| Crystal | Symmetry | Case | Functional | WF [eV] | expt. |
|---|---|---|---|---|---|
| tetragonal Rh$_2$CoSn(1 0 1) surface | #139 | a half layer of Sn termination above Rh | r2SCAN meta-GGA | 4.6 | - |
| cubic ScMgCo$_4$(1 0 0) surface | #216 | Mg termination above 2 Co | r2SCAN meta-GGA | 3.7 | - |
| Sr6Zn2N | P21/c | (010) surface, ending in Sr over Sr | r2SCAN meta-GGA | 2.8 | - |
| Ta2Si | Pnma | (210) surface, ending in Si over Ta | r2SCAN meta-GGA | 4.5 | - |
| LiMg2Tl | Fm-3m | (100) surface, ending in half a plane of Mg over LiTl | r2SCAN meta-GGA | 3.5 | - |
| tetragonal Sr$_2$IrPd$_3$Sn$_4$(1 0 1) surface | #115 | 2 Sr termination above IrSn | r2SCAN meta-GGA | 2.3 | - |
| Co3Ga | Pmmn | (010) surface, ending in half a plane of Co over CoGa | r2SCAN meta-GGA | 4.6 | - |
| hexagonal ThCoGa(10-10) surface | #189 | Th termination above Co | r2SCAN meta-GGA | 2.9 | - |
| tetragonal BaNi$_2$Ge$_2$(1 0 1) surface | #139 | Ge termination above Ni | r2SCAN meta-GGA | 4.2 | - |
| B2 PbSe(1 1 0) surface | - | PbSe termination above PbSe | r2SCAN+rVV10 | 4.6 | - |
| orthorhombic NbCoB$_2$(1 0 0) surface | #62 | Nb termination above B | r2SCAN meta-GGA | 4.2 | - |
| NbO-type MoN(1 0 0) surface | - | MoN$_2$ termination above Mo$_2$N | r2SCAN meta-GGA | 4.7 | MoN (phase not stated): work function 5.33 eV (capacitor top electrode material) |